Simulation summary

OH-terminated amorphous HfO2 (6.7 OH nm⁻²), reaction HfCl4 → HfCl3* + Cl* at a full inhibitor layer of isopropanol (bound by iPrOH + OH* → C3H7O* + H2O; 5.0 per nm²), 1.19 nm² cell; rev-vdW-DF2//r2SCAN+rVV10 (remark: not checked against measurements; from a constrained structure, not a true saddle; one patch of a glass that a learned potential made); apparent activation energy relative to the separated reactants 0.92 eV; activation barrier from the adsorbed state 1.32 eV; ETS(inhibited) − ETS(uninhibited), each at its best site 2.68 eV
bare Ru(0001) surface, reaction CoCp2 → C10H9Co* + H* (by C-H scission; CoCp2 = bis(cyclopentadienyl)cobalt) at a full inhibitor layer of acetic acid (bound by AcOH → C2H3O2* + ½ H2; 7.6 per nm²), 1.57 nm² cell; r2SCAN+rVV10 (remark: not checked against measurements; from a constrained structure, not a true saddle; the inhibitors move aside, over an unknown barrier); apparent activation energy relative to the separated reactants 5.06 eV; activation barrier from the adsorbed state 5.43 eV; ETS(inhibited) − ETS(uninhibited), each at its best site 6.68 eV
bare W(110), reaction Si(OH)(OtBu)3 → Si(OtBu)3* + OH* (Si(OH)(OtBu)3 = tris(tert-butoxy)(hydroxy)silane) at a full inhibitor layer of butanethiol (bound by BuSH → C4H9S* + ½ H2; 6.1 per nm²), 1.48 nm² cell; optB88-vdW//r2SCAN+rVV10 (remark: not checked against measurements; a surface atom is drawn up, over an unknown barrier; from a constrained structure, not a true saddle; its electronic state is in doubt); apparent activation energy relative to the separated reactants 9.05 eV; activation barrier from the adsorbed state 9.93 eV; ETS(inhibited) − ETS(uninhibited), each at its best site 10.63 eV